1. tetragonal YZnNiGe2 [No. 119]: WC density of states within about 0.2 eV of the Fermi level 0.231 states/eV per atom
2. tetragonal Ti2NbZn [No. 139]: vdW-DF2 density of states within about 0.2 eV of the Fermi level 1.196 states/eV per atom, mean Fermi velocity 2.480 10⁵ m/s
3. Ni2AuAg3 [P4/mmm]: PBEsol density of states within about 0.2 eV of the Fermi level 1.021 states/eV per atom, spin polarisation near the Fermi level -35.03 %, shear modulus (Hill average) 42.42 GPa, Young's modulus (Hill average) 116.6 GPa, elastic constant C11 218.6 GPa, elastic constant C12 110.8 GPa
4. triclinic ScO2 [No. 2], uniaxial strain ε = +3% along [001]: MN12-L density of states within about 0.2 eV of the Fermi level 0.286 states/eV per atom
5. orthorhombic La2Pt2Hg [No. 71], in the La2Pt2Zn lattice: MS-B86bl density of states within about 0.2 eV of the Fermi level 0.653 states/eV per atom
6. Na2Ga2S3Se [R3m], on the lattice of In2Ga2S3Se: vdW-DF3-opt2 density of states within about 0.2 eV of the Fermi level 0.681 states/eV per atom
7. monoclinic VWS2Se2 [No. 8]: SCAN+rVV10 density of states within about 0.2 eV of the Fermi level 0.456 states/eV per atom
8. Pd5Ni [P4/mmm]: BEEF-vdW density of states within about 0.2 eV of the Fermi level 1.623 states/eV per atom, spin polarisation near the Fermi level -46.38 %, shear modulus (Hill average) 54.16 GPa, Young's modulus (Hill average) 144.8 GPa, elastic constant C11 229.0 GPa, elastic constant C12 83.51 GPa
9. tetragonal Ag4CuGaAs [No. 123]: HISS+SOC (remark: doubtful: it relaxed to a cell whose proportions differ from the given one's by over 8%) density of states within about 0.2 eV of the Fermi level 0.225 states/eV per atom
10. tetragonal TiTe2 [No. 139]: LDA density of states within about 0.2 eV of the Fermi level 1.415 states/eV per atom, spin polarisation near the Fermi level 82.96 %, largest spin moment on one atom 1.109 μB
11. orthorhombic Co4HfNbSi4 [No. 65]: HSE06 density of states within about 0.2 eV of the Fermi level 0.303 states/eV per atom
12. orthorhombic Zr3Co [No. 63], shear strain of +1.5% between the [010] and [001] directions: HSE06 density of states within about 0.2 eV of the Fermi level 0.878 states/eV per atom, energy relative to the unstrained cell 0.785 meV/atom, shear stress 0.825 GPa
13. orthorhombic V5Mo3 [No. 25]: r2SCAN+SOC density of states within about 0.2 eV of the Fermi level 1.048 states/eV per atom
14. Sc2Pd4ZnGa [P4/mmm]: WC density of states within about 0.2 eV of the Fermi level 0.546 states/eV per atom
15. tetragonal ordered Cs0.5K0.5InPb [No. 99]: AM05 (remark: doubtful) density of states within about 0.2 eV of the Fermi level 0.161 states/eV per atom
16. V6N2O [P-31m]: PBEsol density of states within about 0.2 eV of the Fermi level 0.671 states/eV per atom, shear modulus (Hill average) 126.2 GPa, Young's modulus (Hill average) 323.9 GPa, elastic constant C11 435.6 GPa, elastic constant C12 107.1 GPa, elastic constant C13 180.3 GPa
17. cubic Ba2IrNiO6 [No. 225]: LDA density of states within about 0.2 eV of the Fermi level 0.649 states/eV per atom, spin polarisation near the Fermi level 16.48 %, largest spin moment on one atom 1.551 μB
18. tetragonal Ti3Zn2Ga [No. 123], biaxial ε∥ = -1.5%, (001) plane: HSE06 density of states within about 0.2 eV of the Fermi level 0.684 states/eV per atom, energy relative to the unstrained cell 4.129 meV/atom, mean in-plane stress, positive in tension -3.031 GPa
19. hexagonal BaGa2Sn3 [No. 191]: WC (remark: doubtful) density of states within about 0.2 eV of the Fermi level 0.470 states/eV per atom
20. YIr [P63/mmc]: HSE03 (remark: doubtful: it relaxed to a cell whose proportions differ from the given one's by over 8%) density of states within about 0.2 eV of the Fermi level 0.509 states/eV per atom, mean Fermi velocity 3.397 10⁵ m/s, shear modulus (Hill average) 34.98 GPa, Young's modulus (Hill average) 95.11 GPa, elastic constant C11 146.8 GPa, elastic constant C12 70.48 GPa
21. trigonal CrTiSi2C4 [No. 156]: PBEsol density of states within about 0.2 eV of the Fermi level 0.288 states/eV per atom, spin polarisation near the Fermi level 10.46 %, shear modulus (Hill average) 57.83 GPa, Young's modulus (Hill average) 158.0 GPa, elastic constant C11 343.1 GPa, elastic constant C12 128.8 GPa
22. tetragonal CaRu2Sb2 [No. 139], in the LaRu2Sb2 lattice: revTPSS density of states within about 0.2 eV of the Fermi level 0.364 states/eV per atom
23. CaZnAgGa [F-43m], on the lattice of CaMgAgGa: HSE06 density of states within about 0.2 eV of the Fermi level 0.363 states/eV per atom, mean Fermi velocity 8.749 10⁵ m/s
24. cubic ScCu5 [No. 216]: TPSS density of states within about 0.2 eV of the Fermi level 0.589 states/eV per atom
25. CaF2-type CoSi2, shear strain of +4.5% between the [110] and [001] directions: HLE17 density of states within about 0.2 eV of the Fermi level 0.345 states/eV per atom, mean Fermi velocity 7.492 10⁵ m/s
26. RhCuTe4 [P2/m], at 4 GPa: HSE06 density of states within about 0.2 eV of the Fermi level 0.272 states/eV per atom
27. TaW2Mo5 [I4/mmm]: r²SCAN density of states within about 0.2 eV of the Fermi level 0.503 states/eV per atom
28. orthorhombic Ta2NiIrPt2Zn2 [No. 21], biaxial ε∥ = -0.8%, (001) plane: r²SCAN density of states within about 0.2 eV of the Fermi level 0.586 states/eV per atom, energy relative to the unstrained cell 2.329 meV/atom, mean in-plane stress, positive in tension -3.294 GPa
29. rock-salt ZrC [Fm-3m], +3% biaxial strain in the (110) plane, other dimensions held: MS-PBEl density of states within about 0.2 eV of the Fermi level 0.145 states/eV per atom, energy relative to the unstrained cell 37.54 meV/atom, mean in-plane stress, positive in tension 14.58 GPa
30. SrAuSb [P-6m2], -0.8% uniaxial strain along [11-20]: HSE06 density of states within about 0.2 eV of the Fermi level 0.120 states/eV per atom, energy relative to the unstrained cell 0.637 meV/atom, uniaxial stress, positive in tension -0.839 GPa
31. tetragonal ScZrN2 [No. 123], uniaxial strain ε = -1% along [110]: HSE06 density of states within about 0.2 eV of the Fermi level 0.183 states/eV per atom, mean Fermi velocity 10.53 10⁵ m/s, energy relative to the unstrained cell 1.695 meV/atom, uniaxial stress, positive in tension -5.042 GPa
32. orthorhombic CrB4 [No. 71], uniaxial strain ε = -0.8% along [100]: HSE06 density of states within about 0.2 eV of the Fermi level 0.061 states/eV per atom, energy relative to the unstrained cell 0.705 meV/atom, uniaxial stress, positive in tension -4.072 GPa